According to DFT-r2SCAN, Ge₄Se₃Sn₂Te₃ (No. 12) has a calculated electronic band gap of 0.3 eV.
According to PBEsol+D3, BH₅Mg (No. 15) has a calculated electronic band gap of 4.2 eV.
At the DD-r²SCANH level, C₂H₆Hg (No. 14) shows a calculated electronic band gap of 6.9 eV.
At the PBEsol+SOC level, Al₈V (No. 139) shows a calculated electronic band gap of 0.0 eV.
According to r²SCAN+D3(BJ), C₅H₅N₃O (No. 2) (at 4 GPa) has a calculated electronic band gap of 2.2 eV.
According to DD-RSH-CAM, Na₂NbO₄Tl (No. 121) has a calculated electronic band gap of 5.7 eV.
According to DFT-HSE06, Nb3W3Mo2 (Cmm2) (+3% uniaxial strain along [100], other dimensions held) has a calculated electronic band gap of 0.0 eV.
According to r²SCAN+D3(BJ), CTe2 (R-3c) (at 1 GPa) has a calculated electronic band gap of 0.8 eV.
At the DFT-HSE06 level, Al₂C₂Cr₃Mo (No. 156) (+1% biaxial strain in the (10-10) plane) shows a calculated electronic band gap of 0.0 eV.
At the DFT-r2SCAN level, LaO₆Rh₂ (No. 162) (+1.2% biaxial strain in the (10-10) plane) shows a calculated electronic band gap of 0.0 eV.
At the SCAN level, C6H14N8NiO2 (P21/c) shows a calculated electronic band gap of 1.5 eV.
At the DFT-PBEsol level, Hf₃O₂Te₂Zr (No. 156) shows a calculated electronic band gap of 0.0 eV.